HSE06 run on bixbyite In2O3, molybdenum-magnesium pair (MoIn–MgIn), charge +1, spin 1/2, on the In site with 6 O at a mean 2.18 Å and the In site with 6 O at a mean 2.19 Å, about C1 symmetry, nucleus: In with 6 O at 2.11 to 2.43 Å, 3.41 Å from the atom with the most spin (remark: the isotropic part lacks core polarization) finished: ¹¹⁵In isotropic hyperfine constant = 36.2 MHz, anisotropic ¹¹⁵In hyperfine interaction constant b (A∥ = a + 2b) = 0.58 MHz